Simulation summary

With DFT (r2SCAN), we obtain for Y2CoOs3Si4 (P-4m2) a ρ_calc of 9.44 g/cm^3, an E_hull (compound itself excluded from the hull) of 8 meV atom⁻¹, an E_coh per atom of 6.37 eV atom⁻¹ and a density of states at the Fermi energy of 0.45 per eV per atom.
Calculations on the (110) surface of BaBeTe2 (I-42d) with r²SCAN+rVV10 yield an IP of 4.05 eV.
Calculations on MgBe7Si8P16 (P-4) with LAK yield a heat of formation of -0.44 eV atom⁻¹.
Calculations on Mg2CdZnTe4 (P-42m) with hybrid DFT (HSE06) yield a computed energy gap of 2.45 eV.